At the DFT-r2SCAN level, MnFeNiSi (F-43m) shows a 3p orbital population per Si atom (occupied states) of 3.2 and a Si 3p-band center vs. EF (occupied states) of -4.77 eV.
According to DFT-r2SCAN, Ag2Au7Ga2 (Immm) has a 4d orbital population per Ag atom (occupied states) of 9.9, an Ag 4d-band center vs. EF (occupied states) of -4.59 eV, a 5d orbital population per Au atom (occupied states) of 9.7, an Au 5d-band center vs. EF (occupied states) of -4.62 eV, a 4s orbital population per Ga atom (occupied states) of 1.4 and a Ga 4s-band center vs. EF (occupied states) of -6.89 eV.